Computed values

With vdW-DF-cx, we obtain for LuGeS in P4/nmm an electronic DOS in a window of about ±0.4 eV centered on the Fermi energy of 0.315 states/eV per atom.

Calculations on phi-AgIn2 with LDA yield an electronic DOS in a window of about ±0.4 eV centered on the Fermi energy of 0.405 states/eV per atom.

With PBEsol, we obtain for AlB2-type NbB2 an electronic DOS in a window of about ±0.4 eV centered on the Fermi energy of 0.336 states/eV per atom, a free-carrier plasma energy averaged over all directions of 8.534 eV, an in-plane Drude plasma frequency of 8.431 eV, an ω_p ∥ c of 8.736 eV, a product of resistivity and electron mean free path, averaged over directions of 6.002 10⁻¹⁶ Ω m² and an in-plane ρ_0 × λ (⊥ c) of 6.047 10⁻¹⁶ Ω m².

Calculations on La2Fe2Al2C in C2/m with LDA yield an electronic DOS in a window of about ±0.4 eV centered on the Fermi energy of 0.779 states/eV per atom.

Calculations on In3SeS in P2/m with vdW-DF-cx yield an electronic DOS in a window of about ±0.4 eV centered on the Fermi energy of 0.228 states/eV per atom.

With SG4, we obtain for Pd5Pb7 in I4mm an electronic DOS in a window of about ±0.4 eV centered on the Fermi energy of 0.460 states/eV per atom.

With LDA, we obtain for LaPd2As2 in Fmmm an electronic DOS in a window of about ±0.4 eV centered on the Fermi energy of 0.348 states/eV per atom.

With SOGGA, we obtain for LuHfPd2 in Pm an electronic DOS in a window of about ±0.4 eV centered on the Fermi energy of 0.596 states/eV per atom and a formation energy referenced to the Cmcm phases of LuPd and HfPd of 21.84 meV per atom.

With PBEsol, we obtain for Ca3As2P in P-62m an electronic DOS in a window of about ±0.4 eV centered on the Fermi energy of 0.114 states/eV per atom.

Calculations on Ti3NbPdPt in I4/mmm with TPSS yield an electronic DOS in a window of about ±0.4 eV centered on the Fermi energy of 1.189 states/eV per atom.

Calculations on TiTa3V2N6 in R32 (in the unit cell of TiTa3Nb2N6) with optB86b-vdW yield an electronic DOS in a window of about ±0.4 eV centered on the Fermi energy of 0.394 states/eV per atom.

Calculations on PdAl2 in Fm-3m with r2SCAN yield an electronic DOS in a window of about ±0.4 eV centered on the Fermi energy of 0.389 states/eV per atom.

Calculations on ZrSnSe4 in P2/m with r²SCAN+D3(BJ)-ATM yield an electronic DOS in a window of about ±0.4 eV centered on the Fermi energy of 0.231 states/eV per atom and a formation energy referenced to the R-3m phases of SnSe2 and ZrSe2 of 59.52 meV per atom.

With r²SCAN+SOC, we obtain for Nb2Pd in C2/m an electronic DOS in a window of about ±0.4 eV centered on the Fermi energy of 0.733 states/eV per atom.

With PBEsol, we obtain for Ga6AlBi7 in R3m an electronic DOS in a window of about ±0.4 eV centered on the Fermi energy of 0.120 states/eV per atom, a VRH shear modulus G of 19.85 GPa, an E_Hill of 51.46 GPa, a c11 of 71.97 GPa, a c12 of 29.77 GPa and a c13 of 24.81 GPa.

With HSE06+D3(BJ), we obtain for SnHfNb2S8 in P2/m an electronic DOS in a window of about ±0.4 eV centered on the Fermi energy of 0.308 states/eV per atom.